Calculated properties

## 4H-SiC (P63mc), Si-site Re (Re(Si)), 4H polytype, charge +2, spin 1/2, on the quasi-cubic site of Si, about C1 symmetry, nucleus: Si with 4 C at 1.86 to 1.93 Å, 3.11 Å from the atom with the most spin
DD-PBE0 on HSE06 geometries results
remark: the isotropic part lacks core polarization
isotropic hyperfine constant a(²⁹Si): -31.6 MHz
axial spin-dipolar term b of the ²⁹Si A-tensor (A∥ = a_iso + 2b): -2.84 MHz

## Si, substitutional In impurity adjacent to a substitutional Pt impurity (In(Si)–Pt(Si)), charge 0, spin 1/2, about Cs symmetry, nucleus: Si with 4 Si at 2.35 to 2.36 Å, 3.76 Å from the atom with the most spin, mean of 2 alike
PBEsol on HSE06 geometries results
remark: the isotropic part lacks core polarization
isotropic hyperfine constant a(²⁹Si): -18.1 MHz
axial spin-dipolar term b of the ²⁹Si A-tensor (A∥ = a_iso + 2b): -3.37 MHz